Formula & Case & Functional & Remark & Mean effective coordination number (ECoN) of Ba & Mean Ba bond distance [Å] & Average Bader charge of Ba [e] & Minimum Ba–oxygen vacancy separation [Å] & Mean change in the vectors of bonds distant from the dopant sites [Å] \\
\hline
a free-standing (001) film of 6 cation layers cut from polar orthorhombic (Pca21) ZrO2 & polar axis c, 1×2 cell, with 2 × (OH⁻ added on the positive face and H⁺ added on the negative face), doped with 1 Ba for Zr and 1 O vacancy per 53 Å² cell, dopants in the middle layers & r2SCAN+rVV10 & not checked against measurements & 8.6 & 2.699 & 1.55 & 1.66 & 0.15 \\